Computed values

Within PET-OMat-S (machine-learned potential), Y2Pt2Te in P-6m2, no. 187 (remark: without LO-TO splitting) is found to have a highest phonon wavenumber at q = 0 (without LO–TO splitting) of 190 cm^-1.